Calculated properties

## gas-phase reaction TeHI → Te + HI
ωB97M(2)//PBE0-D3(BJ) results
remark: not checked against measurements; spin-orbit coupling is treated only roughly
ΔrH(298 K): 139.7 kJ/mol

## gas-phase reaction Ga(NEtMe)3 + HF → GaF(NEtMe)2 + HNEtMe
r2SCAN-D4//PBE0-D3(BJ) results
remark: not checked against measurements
ΔrH(298 K): -72.1 kJ/mol

## metathesis reaction Nb(CH3)3Cl2 + AlH3 → NbH(CH3)3Cl + AlH2Cl in the gas phase
PW6B95-D3(BJ)//ωB97X-D3(BJ) results
remark: not checked against measurements
reaction enthalpy ΔHr (298 K): 5.0 kJ/mol

## gas-phase reaction H2O2 → 2 OH
RPBE//PBE0-D3(BJ) results
remark: not checked against measurements
heat of reaction, ΔH, at 298 K: 206.0 kJ/mol

## the gas-phase abstraction TiI4 + SiCl3 → TiI3 + SiCl3I
PBE0-D3(BJ)//ωB97X-D3(BJ) results
remark: the same calculation in ωB97M-V missed its lab check on transition metals' reaction enthalpies
reaction enthalpy ΔHr (298 K): -71.2 kJ/mol

## gas-phase reaction Fe(acac)3 + H2O → Fe(OH)(acac)2 + Hacac, acac: acetylacetonato
PBE0-D3(BJ) results
remark: not checked against measurements; a ground state's spin is unsure
ΔrH(298 K): 51.5 kJ/mol
reaction entropy at a temperature of 298 K and a pressure of 1 bar: 60 J/(mol K)

## metathesis reaction Rh(CH2CHCH2)3 + SiH2Cl2 → RhH(CH2CHCH2)2 + SiHCl2CH2CHCH2 in the gas phase
PW6B95-D3(BJ)//ωB97X-D3(BJ) results
remark: not checked against measurements
reaction enthalpy ΔHr (298 K): 9.2 kJ/mol

## vapor-phase conversion of Co(CO)2(NO) into CoH(CH3)(CO)2(NO) via CH4 oxidative addition
r2SCAN-D4//ωB97X-D3(BJ) results
remark: the same calculation in ωB97M-V missed its lab check on transition metals' reaction enthalpies; spin-contaminated; a species has a lower, rearranged form; the path may end in a higher isomer of the product
reaction enthalpy ΔHr (298 K): 48.1 kJ/mol

## gas-phase ligand exchange Ru(C2H5)Cp(CO)2 + BH3 → RuHCp(CO)2 + BH2CH2CH3
ωB97M-V//ωB97X-D3(BJ) results
remark: not checked against measurements
reaction enthalpy ΔHr (298 K): -81.9 kJ/mol
free enthalpy of reaction ΔrG at 100 °C and 1 bar: -96.2 kJ/mol
free enthalpy of reaction ΔrG at 200 °C and 1 bar: -100.1 kJ/mol
free enthalpy of reaction ΔrG at 300 °C and 1 bar: -104.1 kJ/mol
free enthalpy of reaction ΔrG at 400 °C and 1 bar: -108.1 kJ/mol

## the gas-phase insertion WOCl4 + SiF2 → WO(SiClF2)Cl3
r2SCAN-D4//ωB97X-D3(BJ) results
remark: the same calculation in ωB97M-V missed its lab check on transition metals' reaction enthalpies
reaction enthalpy ΔHr (298 K): -169.8 kJ/mol

## gas-phase reaction AlMe2(OEt) → AlMe2(OH) + C2H4
ωB97M-V//PBE0-D3(BJ) results
remark: not checked against measurements
ΔrH(298 K): 51.9 kJ/mol
Gibbs free energy change of the reaction at 298 K and 1 bar: 7 kJ/mol
Gibbs free energy change of the reaction at 500 K and 1 bar: -25 kJ/mol
Gibbs free energy change of the reaction at 700 K and 1 bar: -58 kJ/mol

## vapor-phase SiCl2 insertion into a bond of MoCl4 producing Mo(SiCl3)Cl3
PW6B95-D3(BJ)//ωB97X-D3(BJ) results
remark: the same calculation in ωB97M-V missed its lab check on transition metals' reaction enthalpies
reaction enthalpy ΔHr (298 K): -157.7 kJ/mol

## gas-phase reaction Ir(acac)(chd) + H2 → IrH(chd) + Hacac, acac: acetylacetonato, chd: 1,3-cyclohexadiene
r2SCAN-D4//PBE0-D3(BJ) results
remark: not checked against measurements
ΔrH(298 K): 161.3 kJ/mol

## gas-phase reaction ZrCp2Cl2 → ZrCp2Cl + Cl
rev-vdW-DF2//PBE0-D3(BJ) results
remark: not checked against measurements
heat of reaction, ΔH, at 298 K: 428.7 kJ/mol

## gas-phase ligand exchange Ni(CH2CHCH2)Cp + Al(CH3)2Cl → NiCpCl + Al(CH2CHCH2)(CH3)2
ωB97M-V//ωB97X-D3(BJ) results
remark: not checked against measurements
reaction enthalpy ΔHr (298 K): 82.0 kJ/mol
free enthalpy of reaction ΔrG at 100 °C and 1 bar: 76.0 kJ/mol
free enthalpy of reaction ΔrG at 200 °C and 1 bar: 74.3 kJ/mol
free enthalpy of reaction ΔrG at 300 °C and 1 bar: 72.7 kJ/mol
free enthalpy of reaction ΔrG at 400 °C and 1 bar: 71.1 kJ/mol

## the gas-phase insertion RhH(CO)4 + SiH2 → Rh(SiH3)(CO)4
r2SCAN-D4//ωB97X-D3(BJ) results
remark: the same calculation in ωB97M-V missed its lab check on transition metals' reaction enthalpies
reaction enthalpy ΔHr (298 K): -292.3 kJ/mol